{"formula": "Gd2Mo2O7", "sg": "I41/a", "xc": "r²SCAN+U shifted to the HSE06 gap", "real part of the refractive index at 589 nm with the electric field perpendicular to c": 2.34, "refractive index n_c at 589 nm": 2.31}
{"formula": "K4CoMo4O15", "sg": "P-1", "xc": "r²SCAN+U shifted to the HSE06 gap", "RI at 589 nm (along a)": 1.94, "n (λ = 589 nm, E nearly ⊥ ab)": 1.99, "refractive index for 589 nm light polarised at an angle of 4° to the b-axis": 1.99}
{"formula": "C9H10HoNO9", "sg": "P-1", "xc": "r²SCAN+rVV10 shifted to the HSE06 gap", "refractive index at 589 nm in a direction 19° from the a axis": 1.59, "refractive index at 589 nm at 29° to the c axis": 1.76, "refractive index for 589 nm light polarised at an angle of 11° to the b-axis": 1.88}
{"formula": "LaCu3S3", "sg": "P-31m", "xc": "r²SCAN shifted to the HSE06 gap", "real part of the refractive index at 589 nm with the electric field perpendicular to c": 3.14, "refractive index n_c at 589 nm": 3.43}
{"formula": "Ba2MgAs2", "sg": "P2_1/c", "xc": "r²SCAN+rVV10 shifted to the HSE06 gap", "refractive index along c* at a wavelength of 589 nm": 3.38, "RI at 589 nm (along a)": 3.67, "refractive index n_b at 589 nm": 3.75}
{"formula": "Cs5BiO", "sg": "Immm", "xc": "r²SCAN shifted to the HSE06 gap+SOC", "RI at 589 nm (along a)": 2.68, "refractive index n_b at 589 nm": 2.89, "refractive index n_c at 589 nm": 3.26}
{"formula": "caledonite (Pb5Cu2(CO3)(SO4)3(OH)6)", "xc": "r²SCAN+rVV10 shifted to the HSE06 gap", "RI at 589 nm (along a)": 1.84, "refractive index n_b at 589 nm": 1.82, "refractive index n_c at 589 nm": 1.80, "expt.": "refractive index 1.866 (caledonite, at 589 nm, single value)"}
{"formula": "C14H10Cl3NO4", "sg": "C2", "xc": "r²SCAN+rVV10 shifted to the HSE06 gap", "refractive index at 589 nm in a direction 12° from the a axis": 1.58, "refractive index n_b at 589 nm": 1.89, "refractive index at 589 nm at 31° to the c axis": 1.98}
{"formula": "MgV2O4", "sg": "Cm", "xc": "r²SCAN+U shifted to the HSE06 gap", "refractive index at 589 nm at 51° to the c axis": 2.08, "refractive index at 589 nm in a direction 16° from the a axis": 2.16, "refractive index n_b at 589 nm": 2.24}
{"formula": "Rb5NbS4Cl2", "sg": "Amm2", "xc": "r²SCAN+rVV10 shifted to the HSE06 gap", "RI at 589 nm (along a)": 1.91, "refractive index n_b at 589 nm": 1.91, "refractive index n_c at 589 nm": 1.92}
{"formula": "RbCaBr2F", "sg": "P4/mmm", "xc": "r²SCAN+rVV10 shifted to the HSE06 gap", "real part of the refractive index at 589 nm with the electric field perpendicular to c": 1.70, "refractive index n_c at 589 nm": 1.64}
{"formula": "CsErSe2", "sg": "R-3m", "xc": "r²SCAN+rVV10 shifted to the HSE06 gap", "real part of the refractive index at 589 nm with the electric field perpendicular to c": 2.46, "refractive index n_c at 589 nm": 2.37}